First-principles data

transition-state theory on rev-vdW-DF2//r2SCAN+rVV10 gives the reaction Ru(acac)2(CO)2 → Ru(acac)2(CO)* + CO (Ru(acac)2(CO)2 = bis(acetylacetonato)dicarbonylruthenium) at a full inhibitor layer of (dimethylamino)trimethylsilane (bound by SiMe3(NMe2) + H* → SiC3H9* + C2H7N; 2.8 per nm²), less one molecule per cell, on a-SiO2 slab with 4.1 surface OH per nm² (1.45 nm² cell, gas at 10 Pa) (remark: not checked against measurements; an unconfirmed saddle; crowded by its periodic images; one patch of a glass that a learned potential made; the slab has a lower form; with estimated vibrations) a log10(k/s⁻¹) from the adsorbed state at 250 °C of -9.2.